DFT results

Q: What does PBEsol+DMFT give for N2TiZn (I-42d) (fixed ZnHfN2 cell)?
A: The largest lasting moment of a d shell in the paramagnet is 0.000 μB and the largest instantaneous moment of a d shell is 1.351 μB.

Task: estimate the HSE result for HgMg2O3 (P-6m2).
Answer: calculated smallest direct gap 0.587 eV

Task: estimate the MACE-MPA-0 (machine-learned potential) result for Ge6O8Si (F-43m).
Answer: longitudinal speed of sound in a polycrystal 4.365 km/s, transverse speed of sound in a polycrystal 2.292 km/s and elastic Debye temperature 303.0 K

Q: What does HSE give for BiSc3SeTe5 (Cm)?
A: The calculated smallest direct gap is 1.403 eV.

Task: estimate the r²SCAN result for CoCrMnSi (F-43m) (remark: doubtful: the run may have ended in a false, metastable or unconverged electronic or spin state).
Answer: density of states within about 0.2 eV of the Fermi level 0.323 states/eV per atom, mean Fermi velocity 4.500 10⁵ m/s, spin polarisation near the Fermi level 94.35 %, shear modulus (Hill average) 38.58 GPa, Young's modulus (Hill average) 108.3 GPa and elastic constant C11 198.5 GPa

Q: What does HSE give for O8Ti3W (Immm)?
A: The volume is 11 Å³/atom.

Task: estimate the GGA-PBEsol result for MgAl2Se4 (P-42m) (remark: doubtful).
Answer: hole mass (harmonic mean over directions) 0.844 m_e

Task: estimate the EAM (force field) result for Cu6Ti2W (P6/mmm).
Answer: volume 14 Å³/atom

Q: What does r²SCAN give for Ni2Si2Zr (I4/mmm) (+0.75% strain applied along the [001] axis)?
A: The resistivity from phonons at 300 K (in the basal plane) is 16.11 μΩ cm, the resistivity from phonons at 300 K (along c) is 8.677 μΩ cm, the electron-phonon coupling constant λ is 0.294 and the electrons' mean free path at 300 K is 8.567 nm.

Task: estimate the PET-OMAD-S (machine-learned potential) result for AgMgBi (F-43m) (at 3 GPa).
Answer: lowest optical phonon at the zone centre (negative if imaginary) 129.0 cm⁻¹

Q: What does DSH give for BrHORb2 (P21/m)?
A: The calculated smallest direct gap is 7.566 eV.

Q: What does HSE give for LaO4Sb (I41/a)?
A: The volume is 14 Å³/atom.